compound	system	functional	remark	result
amorphous multicomponent oxide with In, Ga and Zn cations in a mole ratio of 4:1:1	In atom (neighbours O at 2.12, 2.14, 2.18, 2.19, 2.20 and 2.28 Å; nearest metal In at 3.13 Å; 2.72 Å from the defect) at interstitial H (charge 0; as H on metal; nearest metals Zn at 1.7 Å, In at 2.7 Å, In at 2.7 Å, In at 2.8 Å and In at 3.0 Å)	HSE06 on r²SCAN geometries	a learned potential made the glass; this form is never the stable one in HSE06	s-channel spin population in the atom's projector augmented-wave sphere -0.003 electrons; p-orbital spin population in the atom's PAW sphere -0.003 electrons; d contribution to the atomic spin moment inside the PAW sphere -0.001 electrons
Al monomer on Mo(110)	-	RPBE	the same calculation in r2SCAN+rVV10 missed its lab check on metal adatoms	energy change on adsorbing an isolated atom on the surface (negative if bound) -3.533 eV
amorphous InGaZnO4 of low density (5.24 g/cm³)	O atom (bonded to 2 In and 2 Zn; 3.42 Å from the defect) at an O vacancy holding two H (charge +2; as one H on metal and a hydroxyl; the missing O was bonded to 1 In, 1 Ga and 1 Zn; nearest metals Ga at 1.6 Å, Zn at 2.0 Å, Zn at 3.0 Å, In at 3.0 Å and In at 3.6 Å)	DFT-r2SCAN	not checked against measurements; a learned potential made the glass; without the cell's charged background, about 0.2 eV higher per unit of positive charge; with the core hole its sign may differ	O 1s BE shift (initial state only) vs. mean O BE of the defect-free film -0.01 eV; initial-state oxygen 1s core-electron binding energy minus that of the same atom without the defect 0.04 eV
second intermediate in the aqueous cleavage of the Si-N bond of Si(NHSiH3)(NH2)2-NH2 (a cluster model of silicon nitride) by HF with H3O⁺	3 further explicit waters, etchant at 1 mol/L, its parts already together, associative path; at this point: adduct	ωB97M-V/SMD//B3LYP-D4	-	Wiberg bond index (WBI) for the Si-N bond to the departing group 0.85; partial charge on the central Si from IAO population analysis 1.74 e; IAO-derived partial atomic charge on the N being displaced -1.03 e; Wiberg index of the Si–O bond just formed 0.71
m-HfO2 (111) slab in vacuum (P21/c, 5 cation layers)	1×2 cell, bare	r²SCAN+rVV10	the same calculation in HSE06 missed its lab check; the k-mesh can miss a band edge	average bulk-referenced IP of the two surfaces 7.37 eV
the gas-phase dissociation GaCpCl2 → GaCpCl + Cl	-	ωB97M-V//ωB97X-D3(BJ)	not checked against measurements	BDE at 0 K 4.09 eV
originally adsorbate-free Si(100) with buckled dimer rows in p(2×2) order, with 13.5 Br nm⁻² added by adsorption	removal of one surface atom as SiBr2(g), 1.18 nm² cell	rev-vdW-DF2//r²SCAN+rVV10	not checked against measurements; a rebuilt layer, which a real surface needn't reach; an upper bound	removal energy of the most easily removed site found, with surface species providing any ligands 1.47 eV
amorphous In-Ga-O with In:Ga = 1:1	O atom (bonded to 2 In and 1 Ga at 1.91 to 2.12 Å), defect-free, quenched sample 2	LAK on r²SCAN geometries	such values missed their lab check; a learned potential made the glass	NQCC C_Q for ¹⁷O 5.43 MHz
(101)-oriented α-cristobalite SiO2 with a single-silanol surface concentration of 4.9 × 10¹⁴ cm⁻²	N atom (in C2H9N2Si; bonded to 2 H and N; accepting an H bond from O, donating an H bond to O) of the adsorbed product of the step O-SiMe2(NMe2)* + N2H4 → O-SiMe2(NHNH2)* + HNMe2 (earlier: SiMe2(NMe2)2 binds at O-H and loses NMe2 as HNMe2), coverage 0.61 per nm²	r²SCAN+rVV10	the product may have lower forms	shortest N–H bond length 1.01 angstrom; distance from N to its farthest bonded H neighbor 1.02 angstrom; bond length d(N-N) 1.43 angstrom; H···acceptor distance of the hydrogen bond accepted from O 1.72 angstrom; H-to-acceptor separation in the H bond donated to oxygen 2.19 angstrom; Δz above the uppermost heavy atom of the adsorbate-free surface 1.3 angstrom
clean TiN(100)	reaction [C6H5N]H* + MoF6 → [C6H5N]MoF5* + HF at a full inhibitor layer of aniline (bound by aniline → C6H6N* + ½ H2; 4.5 per nm²), 1.78 nm² cell, gas at 10 Pa	transition-state theory on rev-vdW-DF2//r²SCAN+rVV10	not checked against measurements; from a constrained structure, not a true saddle; the adsorbed precursor is ionized, so this holds only at about one per cell; the top may be a constrained point on the way into the layer; with estimated vibrations	decadic logarithm of the rate coefficient in s⁻¹ for reaction out of the adsorbed state at 400 °C -2.5
dissociation step *IrH(PF3)4 → *IrH(PF3)3 + *PF3 on the (111) facet of Ir	-	r²SCAN+rVV10//rev-vdW-DF2	the same calculation in rev-vdW-DF2 missed its lab check; no saddle, as the path falls straight to the products; further bonds break past the saddle; the top lies below the separated reactants or products	energy barrier of the proposed pathway from the adsorbed reactant -0.15 eV; E_max of the proposed path vs. gas-phase reactant -1.12 eV
Si2H6* → SiH3SiH2* + H* on Si-terminated CoSi2(111) with 16.1 Si/nm² preadsorbed	1.12 nm² cell	r²SCAN+rVV10//rev-vdW-DF2	the same calculation in rev-vdW-DF2 missed its lab check on clean surfaces' barriers; the clean surface's value is doubtful; it binds differently on the clean surface	transition-state energy relative to that on the clean surface, both referenced to the gas phase 0.90 eV
hexagonal ZnO (P63mc) with Sc substituting for 6.25% of the Zn atoms (2.6×10²¹ cm⁻³)	periodic array of neutral dopants, at the undoped r2SCAN lattice, no spin-orbit coupling	DFT-r2SCAN	not checked against measurements	ΔE on doping of the lowest split VBM level -0.598 eV; spectral weight of the lowest sublevel of the split valence band edge 9 %; doping-induced shift of the second-lowest sublevel of the split valence band edge -0.016 eV; second-lowest-sublevel spectral weight of the split valence band edge Ev 75 %
the reaction Ti(N(CH3)2)4(g) + 4 SiH3Cl(g) → TiSi2(s) + 4 CH3NCH2(g) + 2 SiCl2(g) + 8 H2(g)	-	ωB97M(2) with measured sublimation enthalpies and rev-vdW-DF2's formation energy of the solid	the same calculation in ωB97M-V missed its lab check	ΔH(298 K) of reaction 6.63 eV
Al-doped rutile TiO2 with 2 Al replacing Ti and 1 O vacancy per 8 formula units	lowest arrangement found, (001) film at +1% biaxial strain, space group Cm, the ideal rutile cell's axes a ≤ b, single domain at 0 K and fixed strain	DFT-PBEsol	the same calculation in r2SCAN+rVV10 missed its lab check; undoped rutile TiO2 comes out much too soft	cross-plane relative permittivity εr from the D–E chord between ±1 MV/cm 80.1; polarisation response to a 1 MV/cm field normal to the film, in the less polarisable sense 6.56 μC cm⁻²; energy density ∫E dP on charging to 1 MV/cm in the stiffer of the two out-of-plane directions 3.17 J/cm³
Al(N(CH3)2)Cl* → Al(N(CH3)2)* + Cl* on the Al/Rh-terminated RhAl(110) surface	-	r²SCAN+rVV10//rev-vdW-DF2	the same calculation in rev-vdW-DF2 missed its lab check	activation energy from the adsorbed reactant 0.64 eV